Calculated properties

Q: What does ωB97M(2) with measured sublimation enthalpies and rev-vdW-DF2's formation energy of the solid give for the net deposition reaction of TiSi₂(s) from Ti(N(CH₃)₂)4(g) and 2 SiH₄(g), releasing 4 HCN(g), 6 H₂(g) and 4 CH₄(g) (remark: the same calculation in ωB97M-V missed its lab check)?
A: The 298 K reaction enthalpy is 2.73 eV.

Q: What does DFT-r2SCAN give for an O atom (neighbours In at 2.06 Å (which has 5 O), In at 2.17 Å (6 O), In at 2.20 Å (4 O); 2.69 Å from the defect) at an O vacancy with one H 2.8 Å away (charge -1; as H on metal; the missing O was bonded to 4 In; the metals nearest to the vacant site are In at 1.8 Å, In at 2.1 Å, In at 2.1 Å, In at 2.6 Å and In at 3.7 Å) in amorphous In2O3 (remark: not checked against measurements; a learned potential made the glass; it may ionize in a larger cell; metals trap two of the electrons, and in HSE06 such forms are almost never as stable as charge +1; without the cell's charged background, about 0.2 eV higher per unit of positive charge; with the core hole its sign may differ)?
A: The initial-state O 1s core-level binding energy shift relative to the O average in the defect-free film is -0.35 eV and the initial-state contribution to the O 1s binding energy shift, referenced to the same atom with no defect present is -0.35 eV.

Task: estimate the PBEsol on r2SCAN+rVV10 geometries result for a freestanding (-111)-oriented monoclinic ZrO₂ (P21/c) thin film with a thickness of 6 cation layers (bare, doped with 1 Ce for Zr per 44 Å² cell, dopants in the middle layers) (remark: not checked against measurements).
Answer: ΔE_sol per Ce, C1 CeO₂ → m-ZrO₂ 0.762 eV per Ce and absolute value of the change in the vacuum potential jump on dopant incorporation 0.05 eV

Task: estimate the optB88-vdW//rev-vdW-DF2 result for cyclo[CH(SiH₂)CHCHCHCH]* → Cp(ads) + SiH₂* on the Si-terminated (110) surface of Mo₅Si₃ (remark: the same calculation in rev-vdW-DF2 missed its lab check).
Answer: Ea from the adsorbed reactant 1.03 eV